Calculated properties

Within r2SCAN with HSE06 band edges, NiSi on Cd2SeTe(110) (remark: this method failed a lab check: a barrier's change between two contacts on one III–V crystal; this method failed a lab check: a barrier's change between two nitrides or other such compounds on Si or Ge) is found to have an n-type Schottky barrier of -0.0446 eV and a p-type Schottky barrier of 1.14 eV.